ordered CaHf0.5Zr0.5SbP in P2/m by DFT (PBEsol) -> formation energy from the elements -0.94 eV atom⁻¹
Cu2Al intermetallic in P-3m1 by SevenNet-l3i5 (machine-learned potential) -> formation energy from the elements -0.21 eV atom⁻¹; vs experiment: Cu2Al (phase not stated): formation enthalpy = -16.5 kcal/mol (298 K)
ordered Sc0.5Al0.5N in Pmmm by PET-OMAD-S (machine-learned potential) -> formation energy from the elements -1.66 eV atom⁻¹
AuSi2P3 in Imm2 by DFT (PBEsol) -> formation energy from the elements -0.16 eV atom⁻¹